At the optB88-vdW//r2SCAN+rVV10 level, the reaction Ru(EtCp)(NC4H4) → C11H12NRu* + H* (by C-H scission, with the H going to the surface's N; Ru(EtCp)(NC4H4) = (ethylcyclopentadienyl)(pyrrolyl)ruthenium) on bare TiN(100) (1.16 nm² cell) (remark: r2SCAN+rVV10 missed its lab check on barriers; crowded by its periodic images) shows a transition-state energy relative to the separated reactants of -0.56 eV.
According to HSE06-D3(BJ)//r2SCAN+rVV10, the reaction [C2H2N3]* + HfCp(NMe2)3 → NMe2* + [C2H2N3]Hf(C5H5)(NMe2)2* (HfCp(NMe2)3 = (cyclopentadienyl)tris(dimethylamido)hafnium) at a full inhibitor layer of 1,2,4-triazole (bound by triazole + OH* → C2H2N3* + H2O; 4.2 per nm²) on a-HfO2 slab with 6.7 surface OH per nm² (1.19 nm² supercell) (remark: not checked against measurements; an unconfirmed saddle; one patch of a glass that a learned potential made) has a transition-state energy relative to the separated reactants of 1.01 eV and a reaction barrier from the adsorbed state of 1.97 eV.
At the transition-state theory on HSE06-D3(BJ)//r2SCAN+rVV10 level, the reaction O-H* + Ir(MeCp)(chd) → O-Ir(chd)* + MeCpH (Ir(MeCp)(chd) = (1,3-cyclohexadiene)(methylcyclopentadienyl)iridium) on a-SiO2 slab with 4.1 surface OH per nm² (lateral cell area 1.45 nm², under 10 Pa of gas) (remark: not checked against measurements; one patch of a glass that a learned potential made; the slab has a lower form) shows an E_a for desorption of the gaseous product (Arrhenius, 250 °C) of 1.29 eV and a log10 of the desorption rate constant of the gaseous product in s⁻¹ at 250 °C of 6.3.
According to r2SCAN+rVV10, the reaction [C2H3O2]* + Ru(acac)2(CO)2 → [C2H3O2]Ru(acac)2(CO)* + CO (Ru(acac)2(CO)2 = bis(acetylacetonato)dicarbonylruthenium) at a full inhibitor layer of acetic acid (bound by AcOH → C2H3O2* + ½ H2; 7.6 per nm²) on Ru (0001), bare (1.57 nm² supercell) (remark: not checked against measurements; a higher saddle may lie on the way; from a constrained structure, not a true saddle) has a transition-state energy relative to the separated reactants of 2.36 eV and a reaction barrier from the adsorbed state of 2.90 eV.
According to transition-state theory on optB88-vdW//r2SCAN+rVV10, the reaction Ru(acac)3 → C15H20O6Ru* + H* (by C-H scission; Ru(acac)3 = tris(acetylacetonato)ruthenium) on W (110), bare (lateral cell area 1.48 nm², under 10 Pa of gas) (remark: r2SCAN+rVV10 missed its lab check on sticking probabilities; a lower path may exist; crowded by its periodic images; the adsorbed molecule has a nearly broken bond) has an Arrhenius activation energy at 250 °C, relative to the adsorbed state of 1.70 eV and a log10 of the forward rate constant from the adsorbed state (s⁻¹) at 250 °C of -1.9.